First-principles data

Calculations on a silver vacancy (V(Ag)) in Ag₂BeSnSe₄ (I4̄) (2a position with (x, y, z) = (0, 0, 0)) with r2SCAN+rVV10 with HSE06 band edges yield a transition level above valence band (0/-1) of 0.06 eV and a transition level below conduction band (0/-1) of 1.37 eV.
With DD-RSH-CAM, we obtain for potassium on the barium site (K(Ba)) in CaAl2Si2-type BaCd₂As₂ (P3̄m1) a transition level above valence band (0/-1) of 0.01 eV and a transition level below conduction band (0/-1) of 1.02 eV.
Calculations on S vacancy in GeS2 (I-42d) with DD-RSH-CAM yield a transition level above valence band (+2/0) of 1.31 eV, a transition level below conduction band (+2/0) of 3.12 eV, a transition level above valence band (0/-1) of 2.86 eV, a transition level below conduction band (0/-1) of 1.57 eV, a transition level above valence band (-1/-2) of 3.00 eV and a transition level below conduction band (-1/-2) of 1.42 eV.
With DFT-HSE06, we obtain for a phosphorus vacancy (V(P)) in ordered Ca₃BiAs₀.₅P₀.₅ (P2₁/c) a transition level above valence band (+2/+1) of 0.49 eV, a transition level below conduction band (+2/+1) of 0.88 eV, a transition level above valence band (+1/0) of 1.37 eV and a transition level below conduction band (+1/0) of 0.00 eV.
With DFT-HSE06, we obtain for scandium on the hafnium site (Sc(Hf)) in ordered Hf₀.₅Zr₀.₅O₂ (Pc) (modeled as an ordered alloy) a transition level above valence band (0/-1) of 0.72 eV and a transition level below conduction band (0/-1) of 4.87 eV.
Calculations on titanium on the tantalum site (Ti(Ta)) in M-YTaO₄ (C2/c) with DFT-HSE06 (remark: further charges may be stable) yield a transition level above valence band (+2/+1) of 0.59 eV, a transition level below conduction band (+2/+1) of 5.13 eV, a transition level above valence band (+1/-1) of 1.01 eV, a transition level below conduction band (+1/-1) of 4.71 eV, a transition level above valence band (-1/-2) of 4.94 eV and a transition level below conduction band (-1/-2) of 0.78 eV.
Calculations on a strontium-on-bismuth antisite defect (Sr(Bi)) in Sr₂Bi₂O₂Se₃ (C2/m) with DFT-HSE06 yield a transition level above valence band (0/-1) of 0.00 eV and a transition level below conduction band (0/-1) of 1.69 eV.
Calculations on the tantalum–lanthanum complex (Ta(Hf)–La(Hf)) in HfO₂ (Pca2₁) with PBE0 (remark: the host may rearrange around La_Hf–Ta_Hf(+2)) yield a transition level above valence band (+2/+1) of 0.84 eV.
With r2SCAN with HSE06 band edges, we obtain for As on Ge's site in α-quartz GeO2 (P3121) a transition level above valence band (+1/-1) of 4.16 eV and a transition level below conduction band (+1/-1) of 1.31 eV.
With PBE0, we obtain for C on O's site next to interstitial F in alpha-quartz SiO2 (P3221) (remark: C_O–F_i(+3) can rearrange into a lower defect; C_O–F_i(+3) may not be converged; C_O–F_i can rearrange into a lower defect; the host may rearrange around C_O–F_i(+3)) a transition level above valence band (+3/+1) of 1.53 eV.
Calculations on silicon on the boron site (Si(B)) in Sr₃B₂S₆ (C2/c) with r2SCAN with HSE06 band edges yield a transition level above valence band (+1/0) of 1.78 eV, a transition level below conduction band (+1/0) of 1.52 eV, a transition level above valence band (0/-1) of 2.24 eV and a transition level below conduction band (0/-1) of 1.06 eV.
With DFT-HSE06, we obtain for fluorine on the sulfur site (F(S)) in ordered Hg₀.₅Zn₀.₅S (Cm) (2a position with (x, y, z) = (0.67, 0, 0.52)) (remark: further charges may be stable) a transition level above valence band (+1/-1) of 1.49 eV and a transition level below conduction band (+1/-1) of 0.03 eV.
Calculations on the vacancy–magnesium complex (V(Ga)–Mg(Ga)) in wurtzite GaN (P6₃mc) with DFT-r2SCAN (remark: the host may rearrange around Mg_Ga–v_Ga(0); Mg_Ga–v_Ga can rearrange into a lower defect) yield a transition level above valence band (0/-1) of 0.42 eV.
With r2SCAN with HSE06 band edges, we obtain for sulfur on the fluorine site (S(F)) in tilasite (CaMg(AsO₄)F) (remark: further charges may be stable) a transition level above valence band (+3/+1) of 2.43 eV, a transition level below conduction band (+3/+1) of 3.89 eV, a transition level above valence band (+1/0) of 3.02 eV, a transition level below conduction band (+1/0) of 3.30 eV, a transition level above valence band (0/-1) of 3.59 eV and a transition level below conduction band (0/-1) of 2.73 eV.
With r2SCAN with HSE06 band edges, we obtain for europium on the strontium site (Eu(Sr)) in SrBe₂N₂ (I4/mcm) a transition level above valence band (+1/0) of 1.45 eV and a transition level below conduction band (+1/0) of 1.62 eV.
Calculations on a tellurium vacancy (V(Te)) in CuAlTeS (Cc) with DFT-HSE06 yield a transition level above valence band (+2/0) of 0.55 eV, a transition level below conduction band (+2/0) of 1.94 eV, a transition level above valence band (0/-1) of 1.56 eV and a transition level below conduction band (0/-1) of 0.93 eV.